Calculated properties

Calculations on substrate-free 1L 2H-WSe2 with one Ru adatom with rev-vdW-DF2 (remark: the same atoms are lower as another defect; not checked against measurements) yield a binding energy of the free neutral atom to the sheet (positive if bound) of 2.53 eV.

With r2SCAN+rVV10, we obtain for interstitial chromium within the layer of free-standing single-layer 2H-MoTe2 (remark: not checked against measurements) a binding energy of the free neutral atom to the sheet (positive if bound) of 2.17 eV.